crystal	system	functional	remark	result
unsupported (100) nanosheet comprising 2 cationic layers of antipolar Pbca-ZrO2	indexed on a 10.1 × 5.3 × 5.1 Å cell, bare	LDA on r2SCAN+rVV10 geometries	not checked against measurements; it may have no barrier to the lower form; only metastable	γ_surf (mean of both faces) 1.8 J/m²; energy measured from that of the bulk P21/c monoclinic structure 1518.7 meV per cation; absolute difference in E_vac between the top and bottom surfaces 0.00 eV
substrate-free brookite-type TiO2 film ((210) orientation, 4 cation layers)	indexed on a 9.2 × 5.4 × 5.1 Å cell, with 7 H2O taken up on each face per 73 Å² cell	one-shot HSE06 on r2SCAN+rVV10 orbitals and geometries	the same calculation in r2SCAN+rVV10 missed its lab check	γ_surf (mean of both faces, relative to the crystal and free H2O at 0 K) -0.5 J/m²; total-energy change on adsorption per H2O added to the pristine slab (negative if stabilizing) -0.795 eV